δ-WN, C replacing N, 1 in 18
functional: GGA-PBEsol
lattice parameter a: 2.853 Å
lattice constant c: 2.869 Å
average distance from the dopant site to its 6 nearest neighbors: 2.174 Å
lattice volume change on a per-atom basis: 0.106 %

PbGeS$_3$, neutral missing Pb atom in a sheet, 20-atom cell
functional: r²SCAN
remark: doubtful
CBM depth below vacuum: 5.44 eV

In$_3$Al$_3$SbP$_2$As$_3$ (P31m, No. 157)
functional: r²SCAN
m$_e$*: 0.10 m_e

Hf3SSe5 (P3m1), neutral H interstitial, 36-atom cell
functional: r2SCAN+D3(BJ)
remark: doubtful: the moment doesn't fit the electron count, so bands are partly filled on this k-mesh
net μ$_{spin}$ per cell: 0.771 μ_B
maximum local spin moment: 0.070 μ_B